Relaxed structures from a DFT study of interstitial O near the interface of Al2O3 on GaN(0001)

They can include metastable forms and reference structures, such as a clean host or a free molecule. Learned potentials proposed many of the starting structures, and made any amorphous part.

A periodic cell (Al52Ga75H4N75O80), relaxed in r2SCAN:
286
Lattice="11.4785 0 0 -0.4415 11.47 0 -0.3313 -0.3754 23.6772" pbc="T T T"
N 7.865 5.498 0.042
N 0.799 10.09 0.035
N 8.744 2.458 0.11
N 2.528 4.009 0.093
N 10.956 4.79 0.12
N 6.542 0.174 0.231
N 0.339 1.69 0.189
N 4.752 6.266 0.161
N 6.965 8.554 0.154
N 3.908 9.367 0.191
N 1.687 7.065 0.251
N 10.049 7.834 0.297
N 9.159 10.888 0.29
Ga 5.162 1.486 0.672
Ga 2.16 2.197 0.705
Ga 7.36 3.739 0.673
Ga 2.547 10.63 0.743
Ga 8.304 0.734 0.848
Ga 10.478 3.013 0.764
Ga 4.317 4.473 0.752
Ga 1.223 5.248 0.802
Ga 9.579 6.005 0.803
Ga 6.557 6.749 0.77
Ga 3.485 7.572 0.814
Ga 0.346 8.361 0.832
Ga 5.672 9.83 0.825
Ga 10.971 11.339 0.796
Ga 8.687 9.084 0.887
N 5.184 1.447 2.662
N 2.111 2.207 2.673
N 10.502 2.978 2.716
N 7.396 3.733 2.673
N 4.307 4.496 2.713
N 1.225 5.269 2.743
N 6.529 6.79 2.73
N 2.539 10.627 2.706
N 10.954 11.379 2.737
N 8.288 0.696 2.775
N 9.611 6.018 2.754
N 3.437 7.565 2.752
N 0.354 8.335 2.767
N 8.722 9.094 2.808
N 5.648 9.859 2.761
Ga 3.431 0.941 3.338
Ga 5.64 3.22 3.329
Ga 6.507 0.19 3.362
Ga 0.351 1.703 3.353
Ga 8.727 2.49 3.365
Ga 2.548 3.983 3.356
Ga 10.941 4.753 3.385
Ga 7.839 5.503 3.359
Ga 4.762 6.278 3.357
Ga 1.672 7.049 3.391
Ga 10.058 7.807 3.387
Ga 6.955 8.571 3.402
Ga 3.867 9.361 3.365
Ga 0.795 10.117 3.399
Ga 9.179 10.888 3.393
N 6.514 0.185 5.31
N 3.419 0.941 5.298
N 0.34 1.698 5.31
N 8.736 2.475 5.322
N 5.639 3.23 5.29
N 2.536 3.99 5.315
N 10.939 4.752 5.339
N 7.843 5.52 5.312
N 4.755 6.294 5.312
N 1.66 7.046 5.338
N 10.057 7.811 5.337
N 6.962 8.59 5.344
N 3.86 9.36 5.316
N 0.778 10.11 5.342
N 9.18 10.884 5.34
Ga 5.183 1.452 5.937
Ga 7.402 3.74 5.948
Ga 4.31 4.504 5.923
Ga 3.427 7.572 5.947
Ga 5.628 9.872 5.948
Ga 11.385 -0.078 5.985
Ga 8.285 0.685 5.952
Ga 2.096 2.208 5.961
Ga 10.504 2.966 5.976
Ga 1.22 5.266 5.984
Ga 9.606 6.027 5.961
Ga 6.526 6.799 5.951
Ga 0.339 8.324 5.981
Ga 8.74 9.095 5.97
Ga 2.539 10.633 5.966
N -0.086 -0.086 7.94
N 8.287 0.674 7.902
N 5.171 1.456 7.882
N 2.082 2.211 7.918
N 10.51 2.955 7.938
N 7.406 3.742 7.899
N 4.306 4.516 7.87
N 9.599 6.024 7.91
N 6.533 6.819 7.898
N 3.418 7.58 7.896
N 0.337 8.315 7.934
N 8.755 9.094 7.92
N 5.619 9.883 7.892
N 2.522 10.636 7.915
N 1.209 5.269 7.956
Ga 6.507 0.2 8.531
Ga 8.728 2.454 8.536
Ga 5.627 3.237 8.496
Ga 2.559 3.983 8.536
Ga 4.758 6.308 8.485
Ga 6.965 8.629 8.512
Ga 3.852 9.371 8.533
Ga 3.411 0.949 8.554
Ga 0.343 1.675 8.626
Ga 10.896 4.753 8.57
Ga 7.837 5.529 8.551
Ga 1.671 7.066 8.572
Ga 10.056 7.791 8.58
Ga 0.773 10.088 8.595
Ga 9.184 10.884 8.569
N 5.619 3.254 10.431
N 4.769 6.331 10.413
N 6.964 8.69 10.446
N 6.488 0.246 10.471
N 3.389 0.963 10.499
N 8.727 2.455 10.475
N 2.584 3.985 10.496
N 10.866 4.749 10.541
N 7.807 5.532 10.515
N 10.055 7.755 10.534
N 3.827 9.392 10.475
N 9.202 10.892 10.514
N 0.34 1.645 10.63
N 1.694 7.047 10.558
N 0.77 10.028 10.554
Ga 4.36 4.563 11.048
Ga 1.213 5.233 10.989
Ga 6.512 6.878 11.037
Ga 5.152 1.504 11.101
Ga 10.463 2.936 11.131
Ga 7.381 3.721 11.052
Ga 3.483 7.606 11.098
Ga 8.759 9.117 11.087
Ga 5.596 9.948 11.08
Ga 8.269 0.67 11.169
Ga 2.109 2.229 11.222
Ga 0.325 8.25 11.245
Ga 2.498 10.649 11.152
Ga 9.53 6.019 11.27
Ga -0.532 11.28 11.288
H 8.284 0.601 12.703
O 1.069 5.08 12.815
O 6.628 7.401 12.797
O 7.289 3.341 12.873
O 4.737 4.695 12.898
O 3.943 7.514 12.899
O 9.088 8.962 12.91
O 5.212 10.075 12.894
O 4.901 1.704 12.957
O 2.432 11.085 12.968
O 1.831 2.554 13.068
O 10.368 3.024 13.063
O 9.04 6.112 13.134
O -0.303 10.741 13.085
O 0.236 7.891 13.158
Al 5.591 3.23 13.748
Al 8.186 7.66 13.661
Al 5.386 8.405 13.718
Al 4.512 -0.13 13.792
Al 0.452 3.662 13.78
Al 8.71 2.9 13.885
Al 4.061 6.041 13.909
Al 0.842 6.416 13.936
Al 10.568 9.226 14.067
Al 1.095 11.19 14.257
Al 2.73 2.507 14.615
O 2.445 6.202 14.734
O 8.651 1.332 14.753
O -0.296 5.246 14.801
O 7.035 8.566 14.837
Al 9.346 5.727 14.928
O 4.111 3.588 14.994
O 3.495 9.951 14.953
O 5.563 0.488 15.075
O 5.134 6.731 15.067
O 9.674 7.615 15.095
O 0.403 0.834 15.155
O 3.051 0.862 15.176
O 6.648 2.984 15.237
O 8.99 4.001 15.19
O 4.789 9.284 15.197
O 0.679 9.68 15.211
O 9.433 10.245 15.219
Al 10.133 0.5 15.369
O 1.264 3.229 15.402
Al 7.045 1.181 15.638
O 7.569 5.933 15.686
Al 7.955 9.634 15.953
Al 6.491 7.288 16.131
Al 7.477 4.216 16.306
Al 4.512 0.847 16.516
Al 2.456 6.48 16.492
Al -0.131 5.015 16.605
O 7.276 11.097 16.591
Al 0.585 1.965 16.657
Al 4.383 3.97 16.726
O 2.583 8.21 16.838
Al 4.055 9.186 16.772
O 10.309 1.404 16.865
O 0.791 6.422 16.892
Al 0.997 9.145 16.858
O 9.77 5.813 16.963
Al 9.635 7.6 17.009
O 7.985 8.271 17.094
O 6.177 1.465 17.252
O 3.831 2.382 17.289
O 5.947 4.524 17.388
O 3.265 5.213 17.415
O 5.323 8.002 17.392
O 10.801 8.88 17.422
O -0.066 3.525 17.543
O 4.004 10.794 17.533
O 8.518 3.816 17.787
Al 7.165 0.376 18.113
O 1.517 1.377 18.089
Al 9.586 2.463 18.052
O 1.571 9.867 18.459
Al 9.076 5.361 18.698
O 8.509 1.199 18.796
Al 3.321 2.334 18.979
O 9.712 7.221 19.001
Al 5.08 7.664 19.099
Al 10.284 9.298 19.097
Al 1.541 -0.016 19.201
Al 5.905 4.635 19.215
O 2.133 3.677 19.337
O 5.931 10.802 19.291
O -0.618 11.015 19.297
Al 0.312 3.471 19.414
Al 2.928 5.321 19.371
O 3.756 8.825 19.42
O 8.698 10.115 19.361
Al 4.116 10.679 19.404
O 10.589 2.181 19.534
O 10.707 4.956 19.487
O 4.65 6 19.458
O 1.682 6.648 19.46
O 3.391 0.623 19.626
Al 1.949 8.454 19.64
Al 9.878 0.492 19.693
O 4.817 3.269 19.684
O 7.548 5.211 19.714
Al -0.185 6.67 19.821
Al 7.132 9.677 19.875
O 6.513 8.087 19.959
O 0.123 8.511 20.074
O 1.578 -0.277 21.139
O 0.547 3.626 21.326
O 3.039 5.135 21.307
O 3.98 10.63 21.339
O 9.335 0.623 21.425
O 6.734 2.079 21.353
O 5.814 4.769 21.538
O 2.045 8.656 21.465
O 3.407 2.296 21.568
Al 5.245 2.939 21.567
O 8.967 3.854 21.585
O 10.8 6.331 21.568
O 7.254 9.754 21.646
Al 3.158 0.468 21.681
Al 7.611 5.131 21.654
O 8.031 6.919 21.737
O 4.831 7.647 21.743
O 10.037 9.262 21.749
Al 0.478 9.593 21.761
Al 8.353 2.128 21.897
Al 2.24 3.648 21.887
Al 10.612 4.527 21.91
Al 6.639 8.067 21.897
Al 4.48 5.896 21.971
Al 3.665 9.007 22.017
Al 9.637 7.529 22.149
Al 8.774 10.474 22.151
H -0.012 1.294 22.845
H 6.247 -0.229 22.887
H 1.349 6.715 22.907
N 3.093 0.515 23.654
N 5.264 2.868 23.654

A periodic cell (Al52Ga75H4N75O80, charge -1, net moment 1 μB), relaxed in r2SCAN:
286
Lattice="11.4785 0 0 -0.4415 11.47 0 -0.3313 -0.3754 23.6772" pbc="T T T"
N 3.478 0.916 0.026
N 5.648 3.254 0.032
N 10.999 4.805 0.027
N 8.789 2.456 0.112
N 2.558 4.016 0.114
N 7.915 5.508 0.058
N 7.019 8.547 0.142
N 3.939 9.371 0.139
N 0.833 10.152 0.13
N 6.579 0.177 0.222
N 0.377 1.71 0.201
N 4.791 6.266 0.192
N 1.723 7.086 0.234
N 10.118 7.85 0.221
N 9.208 10.879 0.257
Ga 5.21 1.498 0.691
Ga 2.196 2.209 0.718
Ga 10.522 3.052 0.718
Ga 7.412 3.747 0.673
Ga 9.648 6.022 0.738
Ga 8.348 0.726 0.818
Ga 4.345 4.48 0.76
Ga 1.239 5.266 0.756
Ga 6.598 6.753 0.764
Ga 3.522 7.59 0.787
Ga 0.388 8.382 0.815
Ga 8.744 9.071 0.842
Ga 5.703 9.821 0.774
Ga 2.617 10.647 0.752
Ga 10.987 11.381 0.823
N 5.222 1.454 2.684
N 2.141 2.216 2.693
N 10.536 2.996 2.697
N 7.433 3.741 2.682
N 4.335 4.502 2.729
N 1.253 5.284 2.721
N 9.653 6.035 2.717
N 6.562 6.797 2.731
N 3.467 7.578 2.742
N 5.68 9.864 2.734
N 2.583 10.637 2.723
N 8.321 0.698 2.76
N 0.386 8.349 2.759
N 8.762 9.098 2.782
N 10.977 11.4 2.761
Ga 3.465 0.952 3.348
Ga 8.766 2.493 3.347
Ga 5.676 3.23 3.333
Ga 7.885 5.514 3.337
Ga 4.792 6.287 3.347
Ga 6.542 0.189 3.351
Ga 0.378 1.725 3.358
Ga 2.571 3.997 3.351
Ga 10.972 4.768 3.365
Ga 1.703 7.058 3.375
Ga 10.094 7.813 3.37
Ga 6.991 8.581 3.377
Ga 3.907 9.365 3.362
Ga 0.829 10.13 3.39
Ga 9.205 10.89 3.387
N 6.534 0.192 5.307
N 3.439 0.954 5.309
N 0.363 1.715 5.318
N 8.759 2.482 5.311
N 5.659 3.24 5.298
N 2.552 4.003 5.314
N 10.96 4.765 5.325
N 7.87 5.532 5.296
N 4.774 6.305 5.306
N 1.681 7.056 5.329
N 10.08 7.82 5.324
N 6.982 8.602 5.328
N 3.885 9.369 5.317
N 0.802 10.122 5.339
N 9.199 10.893 5.338
Ga 8.3 0.697 5.95
Ga 5.203 1.461 5.947
Ga 7.425 3.754 5.939
Ga 4.324 4.517 5.926
Ga 6.546 6.809 5.937
Ga 3.446 7.582 5.948
Ga -0.073 -0.065 5.982
Ga 2.119 2.224 5.975
Ga 10.521 2.984 5.974
Ga 1.237 5.277 5.985
Ga 9.628 6.038 5.956
Ga 0.36 8.336 5.975
Ga 8.758 9.102 5.959
Ga 5.649 9.881 5.953
Ga 2.563 10.645 5.972
N -0.07 -0.072 7.936
N 8.289 0.686 7.899
N 5.178 1.462 7.893
N 2.103 2.227 7.934
N 10.52 2.973 7.931
N 7.418 3.754 7.886
N 4.308 4.527 7.87
N 9.612 6.031 7.901
N 6.543 6.824 7.881
N 3.428 7.588 7.895
N 0.35 8.326 7.924
N 8.763 9.1 7.904
N 5.63 9.891 7.899
N 2.541 10.646 7.919
N 1.219 5.276 7.951
Ga 8.739 2.467 8.537
Ga 5.638 3.25 8.498
Ga 4.771 6.314 8.495
Ga 6.977 8.625 8.511
Ga 6.512 0.208 8.558
Ga 3.42 0.953 8.591
Ga 0.355 1.698 8.626
Ga 2.567 4.003 8.572
Ga 10.911 4.766 8.591
Ga 7.848 5.54 8.555
Ga 1.677 7.068 8.581
Ga 10.067 7.797 8.575
Ga 3.862 9.372 8.553
Ga 0.794 10.097 8.6
Ga 9.192 10.892 8.55
N 5.621 3.272 10.412
N 4.772 6.337 10.41
N 6.969 8.677 10.435
N 6.474 0.246 10.503
N 3.378 0.959 10.54
N 8.729 2.466 10.467
N 2.579 4.013 10.535
N 7.808 5.544 10.505
N 1.683 7.053 10.544
N 10.052 7.763 10.512
N 3.832 9.383 10.492
N 0.788 10.044 10.549
N 9.196 10.9 10.481
N 0.345 1.681 10.61
N 10.87 4.765 10.552
Ga 7.378 3.736 11.053
Ga 4.37 4.574 11.088
Ga 1.202 5.263 11.08
Ga 6.505 6.875 11.079
Ga 3.466 7.587 11.12
Ga 8.756 9.12 11.066
Ga 5.613 9.921 11.087
Ga -0.092 -0.148 11.223
Ga 8.271 0.682 11.164
Ga 5.141 1.537 11.165
Ga 10.459 2.957 11.156
Ga 0.319 8.258 11.245
Ga 2.514 10.642 11.208
Ga 2.111 2.256 11.259
Ga 9.526 6.034 11.297
H 8.326 0.607 12.693
O 6.576 7.39 12.828
O 4.804 1.945 12.911
O 7.284 3.365 12.862
O 4.758 4.774 12.914
O 1.008 5.164 12.894
O 3.813 7.439 12.916
O 9.036 8.979 12.883
O 5.272 9.938 12.896
O -0.314 10.854 13.004
O 1.784 2.547 13.096
O 10.344 3.027 13.065
O 9.005 6.106 13.118
O 0.166 7.942 13.104
O 2.516 10.91 13.083
Al 5.565 3.305 13.745
Al 8.133 7.679 13.69
Al 5.244 8.31 13.835
Al 8.68 2.878 13.871
Al 0.415 3.703 13.854
Al 10.553 9.336 13.936
Al 3.959 5.993 13.993
Al 4.104 10.81 13.954
Al 0.78 6.51 14.12
Al 1.501 -0.14 14.248
Al 2.724 2.511 14.634
O 8.562 1.313 14.736
O -0.365 5.112 14.862
Al 9.264 5.696 14.943
O 2.433 6.026 14.876
O 6.88 8.623 14.858
O 5.414 0.433 15.014
O 4.068 3.645 14.996
O 5.076 6.835 15.032
O 4.101 9.34 14.983
O 0.26 0.908 15.093
O 9.414 7.573 15.09
O 0.607 9.831 15.075
O 9.364 10.229 15.14
O 6.567 2.935 15.224
O 8.882 3.972 15.179
O 2.895 0.84 15.254
Al 10.028 0.478 15.37
O 1.263 3.201 15.459
Al 6.926 1.135 15.593
O 7.438 5.891 15.698
O 0.548 7.255 15.7
Al 7.905 9.613 15.936
Al 6.433 7.303 16.143
Al 7.394 4.172 16.301
Al 0.721 8.796 16.434
Al 4.398 0.843 16.513
O 7.195 11.079 16.546
Al 2.07 6.461 16.622
Al 0.5 1.901 16.656
Al 4.269 4.04 16.728
Al -0.248 4.914 16.66
Al 3.902 9.104 16.691
O 10.224 1.229 16.929
O 9.682 5.752 16.894
Al 9.507 7.544 17.027
O 2.368 8.245 17.065
O 7.868 8.262 17.105
O 6.059 1.399 17.207
O 3.766 2.417 17.289
O 10.663 8.916 17.331
O 5.88 4.489 17.372
O 3.235 5.307 17.444
O 5.204 8.023 17.357
O 3.867 10.735 17.426
O -0.268 3.38 17.516
O 0.724 5.892 17.717
O 8.436 3.752 17.784
Al 7.047 0.324 18.095
Al 9.519 2.394 18.051
O 1.367 1.427 18.171
Al 9.052 5.281 18.711
O 8.406 1.129 18.803
O 9.656 7.056 18.9
Al 3.435 2.414 19.023
Al 10.323 9.306 19.044
O 1.956 10.09 19.045
Al 5.089 7.635 19.09
Al 5.933 4.616 19.177
O 5.803 10.707 19.223
O 2.177 3.671 19.345
O 8.697 10.072 19.346
Al 3.792 10.584 19.333
Al 1.531 0.101 19.359
Al 0.342 3.298 19.352
Al 2.971 5.327 19.377
O -0.59 10.975 19.364
O 4.722 5.958 19.475
Al -0.041 6.521 19.493
O 10.505 2.106 19.551
O 10.649 4.771 19.58
Al 9.831 0.424 19.655
O 3.399 0.781 19.689
O 4.905 3.26 19.715
O 7.545 5.16 19.731
O 1.864 6.642 19.704
O 0.141 8.337 19.722
Al 1.94 8.437 19.72
O 3.807 8.692 19.651
Al 7.084 9.674 19.829
O 6.544 8.046 19.933
O 1.52 -0.048 21.315
O 0.597 3.497 21.308
O 3.905 10.649 21.334
O 9.336 0.585 21.414
O 6.745 2.031 21.42
O 3.124 5.076 21.352
O 10.903 6.312 21.446
O 1.922 8.732 21.549
Al 5.293 2.951 21.603
O 8.971 3.826 21.592
O 5.868 4.752 21.62
Al 7.653 5.119 21.649
O 7.303 9.72 21.612
Al 3.208 0.536 21.706
O 3.502 2.338 21.665
Al 10.658 4.52 21.695
O 8.113 6.905 21.719
O 10.186 9.277 21.69
O 4.885 7.62 21.8
Al 8.387 2.104 21.882
Al 2.272 3.632 21.892
Al 6.693 8.034 21.858
Al 3.653 8.982 21.899
Al 0.528 9.793 21.908
Al 4.532 5.878 21.988
Al 9.772 7.497 22.033
Al 8.831 10.432 22.104
H 6.267 -0.198 22.876
H 0.06 1.299 22.856
H 1.363 6.746 22.888

A periodic cell (Al52Ga75H4N75O80, charge -2), relaxed in r2SCAN:
286
Lattice="11.4785 0 0 -0.4415 11.47 0 -0.3313 -0.3754 23.6772" pbc="T T T"
N 3.454 0.883 0.036
N 5.624 3.223 0.036
N 8.764 2.431 0.111
N 2.533 3.997 0.133
N 10.97 4.794 0.07
N 7.887 5.48 0.056
N 6.999 8.526 0.134
N 3.913 9.336 0.13
N 6.555 0.151 0.219
N 0.354 1.695 0.206
N 4.768 6.239 0.209
N 1.696 7.064 0.242
N 10.087 7.828 0.215
N 0.812 10.134 0.153
N 9.183 10.858 0.246
Ga 5.188 1.473 0.696
Ga 2.177 2.185 0.725
Ga 10.491 3.028 0.731
Ga 7.385 3.723 0.674
Ga 8.322 0.702 0.815
Ga 4.329 4.448 0.771
Ga 1.222 5.247 0.779
Ga 9.606 6.007 0.752
Ga 6.579 6.731 0.765
Ga 3.499 7.564 0.794
Ga 0.357 8.358 0.818
Ga 8.718 9.054 0.839
Ga 5.678 9.794 0.764
Ga 2.603 10.618 0.76
Ga 10.958 11.365 0.826
N 5.202 1.443 2.691
N 2.121 2.205 2.698
N 10.51 2.986 2.704
N 7.411 3.731 2.689
N 4.318 4.489 2.74
N 1.233 5.273 2.736
N 9.624 6.028 2.727
N 6.541 6.788 2.735
N 3.447 7.566 2.747
N 5.658 9.852 2.729
N 2.566 10.625 2.729
N 8.297 0.688 2.757
N 0.361 8.338 2.762
N 8.737 9.091 2.78
N 10.952 11.394 2.762
Ga 3.446 0.943 3.35
Ga 5.655 3.221 3.341
Ga 7.856 5.505 3.346
Ga 4.772 6.278 3.349
Ga 6.519 0.177 3.35
Ga 0.356 1.72 3.357
Ga 8.738 2.484 3.35
Ga 2.554 3.988 3.355
Ga 10.945 4.763 3.363
Ga 1.683 7.051 3.375
Ga 10.065 7.807 3.369
Ga 6.965 8.572 3.377
Ga 3.889 9.355 3.363
Ga 0.807 10.124 3.382
Ga 9.179 10.884 3.383
N 6.515 0.19 5.31
N 3.426 0.957 5.313
N 0.347 1.723 5.317
N 8.737 2.483 5.317
N 5.643 3.241 5.311
N 2.544 4.003 5.319
N 10.939 4.767 5.322
N 7.848 5.533 5.31
N 4.761 6.304 5.313
N 1.668 7.057 5.328
N 10.056 7.822 5.323
N 6.96 8.602 5.333
N 3.872 9.367 5.319
N 0.787 10.13 5.332
N 9.176 10.898 5.333
Ga 4.313 4.521 5.937
Ga 6.528 6.811 5.949
Ga 3.435 7.58 5.945
Ga 0.343 8.34 5.948
Ga 8.736 9.108 5.948
Ga 11.385 -0.057 5.963
Ga 8.279 0.7 5.952
Ga 5.19 1.462 5.95
Ga 2.106 2.228 5.973
Ga 10.5 2.988 5.967
Ga 7.408 3.755 5.952
Ga 1.221 5.273 5.968
Ga 9.61 6.037 5.952
Ga 5.633 9.884 5.96
Ga 2.553 10.645 5.959
N -0.092 -0.046 7.916
N 8.265 0.702 7.906
N 5.169 1.477 7.9
N 2.093 2.246 7.936
N 10.497 2.991 7.924
N 7.403 3.767 7.908
N 4.302 4.55 7.891
N 1.206 5.277 7.929
N 9.599 6.04 7.902
N 6.527 6.84 7.904
N 3.419 7.594 7.896
N 0.336 8.345 7.891
N 8.74 9.124 7.894
N 5.613 9.906 7.914
N 2.541 10.658 7.909
Ga 8.728 2.477 8.547
Ga 5.62 3.263 8.511
Ga 4.756 6.337 8.525
Ga 1.653 7.071 8.531
Ga 10.05 7.822 8.527
Ga 6.962 8.647 8.515
Ga 0.78 10.125 8.541
Ga 9.173 10.916 8.539
Ga 6.493 0.226 8.575
Ga 3.411 0.968 8.577
Ga 0.335 1.727 8.603
Ga 2.556 4.028 8.573
Ga 10.908 4.777 8.582
Ga 7.836 5.556 8.561
Ga 3.847 9.376 8.554
N 5.604 3.288 10.435
N 6.451 0.269 10.534
N 3.371 0.977 10.529
N 8.724 2.476 10.482
N 2.583 4.053 10.545
N 10.884 4.779 10.547
N 7.809 5.569 10.528
N 4.764 6.381 10.471
N 1.642 7.055 10.472
N 10.042 7.808 10.455
N 6.967 8.712 10.451
N 3.819 9.371 10.509
N 0.78 10.099 10.476
N 9.188 10.936 10.476
N 0.328 1.732 10.585
Ga 7.374 3.745 11.043
Ga 8.768 9.152 11.042
Ga 4.375 4.601 11.117
Ga 1.194 5.285 11.112
Ga 6.518 6.916 11.089
Ga 3.386 7.579 11.118
Ga 0.319 8.316 11.118
Ga 5.592 9.939 11.102
Ga -0.084 -0.093 11.155
Ga 8.26 0.699 11.2
Ga 5.111 1.558 11.188
Ga 2.099 2.28 11.205
Ga 10.445 2.989 11.194
Ga 9.572 6.073 11.229
Ga 2.503 10.651 11.165
H 8.305 0.553 12.731
O 7.267 3.302 12.831
O 4.889 4.821 12.932
O 6.609 7.478 12.854
O 9.112 9.016 12.871
O 5.231 9.973 12.922
O -0.264 10.976 12.948
O 4.717 1.975 12.963
O 1.833 2.567 13.044
O 1.072 5.261 12.966
O 3.234 7.222 12.957
O 0.337 8.132 12.968
O 2.517 10.863 13.022
O 10.352 3.127 13.091
O 9.233 6.245 13.052
Al 8.214 7.71 13.669
Al 5.627 3.299 13.772
Al 1.459 6.848 13.811
Al 10.656 9.472 13.797
Al 8.663 3.1 13.935
Al 0.563 3.708 13.907
Al 4.128 6.014 14.029
Al 5.45 8.518 13.988
Al 4.051 10.932 14.014
Al 1.563 -0.168 14.21
Al 2.919 2.413 14.482
O 8.718 1.538 14.807
Al 9.685 5.778 14.824
O 6.969 8.767 14.917
O 5.573 0.44 15.029
O 4.18 3.591 14.98
O 8.477 4.519 14.956
O -0.373 4.712 15.022
O 2.687 5.955 14.993
O 5.286 6.931 14.985
O 4.114 9.38 15.004
O 0.613 9.797 15.026
O 3.104 0.695 15.094
O 0.406 0.904 15.093
O 9.452 10.326 15.054
O 6.658 2.979 15.247
O 9.191 7.479 15.171
Al 10.149 0.576 15.338
O 1.534 3.086 15.449
O 0.626 7.13 15.363
Al 7.041 1.236 15.639
Al 8.032 9.77 15.933
Al 0.597 8.603 16.283
Al 7.357 4.332 16.405
Al 6.449 7.507 16.361
O 7.802 -0.225 16.536
Al 4.525 0.815 16.537
Al 2.108 6.393 16.615
Al 0.686 1.899 16.662
Al 4.201 3.952 16.725
Al 3.789 9.127 16.704
Al -0.198 4.871 16.758
O 9.79 5.733 16.848
O 10.385 1.232 16.931
O 7.39 6.128 16.864
O 2.276 8.21 16.975
Al 9.187 7.411 17.085
O 7.82 8.591 17.218
O 10.572 8.736 17.219
O 6.111 1.4 17.253
O 3.762 2.318 17.25
O 5.793 4.291 17.394
O 5.079 8.073 17.404
O 3.192 5.21 17.498
O 3.865 10.735 17.451
O -0.083 3.34 17.57
O 8.538 3.689 17.671
O 0.718 6.011 17.672
Al 9.627 2.357 18.047
Al 7.122 0.337 18.123
O 1.559 1.339 18.147
Al 8.953 5.253 18.636
O 8.492 1.131 18.816
O 9.508 7.007 18.899
Al 10.326 9.279 18.91
Al 3.306 2.308 18.959
Al 5.047 7.587 19.124
O 1.989 10.021 19.064
Al 5.863 4.531 19.168
O 5.859 10.669 19.193
O -0.555 10.937 19.248
Al 1.565 0.028 19.352
Al 0.314 3.355 19.438
O 2.133 3.62 19.39
Al 2.954 5.266 19.422
Al -0.106 6.493 19.442
O 8.748 10.059 19.377
Al 3.807 10.543 19.374
O 10.607 4.774 19.494
O 4.697 5.91 19.472
O 10.599 2.058 19.564
O 0.092 8.289 19.644
Al 9.889 0.389 19.672
O 3.421 0.723 19.746
O 4.797 3.205 19.72
O 7.503 5.001 19.723
O 1.829 6.585 19.727
Al 1.895 8.377 19.742
O 3.785 8.638 19.727
Al 7.127 9.59 19.763
O 6.531 7.986 19.912
O 1.495 -0.094 21.307
O 0.559 3.543 21.346
O 9.351 0.56 21.417
O 6.728 2.012 21.401
O 3.107 5.045 21.374
O 10.854 6.28 21.43
O 3.902 10.602 21.359
Al 5.248 2.905 21.582
O 8.972 3.789 21.604
O 5.834 4.702 21.622
Al 7.622 5.059 21.624
O 1.871 8.69 21.558
O 7.313 9.662 21.569
Al 3.192 0.498 21.717
O 3.457 2.299 21.709
O 8.082 6.851 21.702
O 10.189 9.248 21.706
Al 10.623 4.521 21.797
O 4.878 7.569 21.805
Al 6.678 7.997 21.85
Al 8.368 2.071 21.883
Al 2.25 3.608 21.917
Al 3.626 8.926 21.884
Al 0.503 9.77 21.945
Al 4.519 5.833 22.017
Al 9.735 7.471 22.025
Al 8.819 10.397 22.089
H 6.237 -0.222 22.872
H 0.029 1.284 22.861
H 1.339 6.722 22.896
